Within r²SCAN, for the best-conducting or the mean polarisation, Zr$_2$CN in R$\bar{3}$m, rhombohedral (remark: above a zero of ε1 at 2.10 eV that is too damped to count) is found to have a lowest plasmon excitation energy (polarization-averaged or polarized along the best-conducting direction) of 15.39 eV.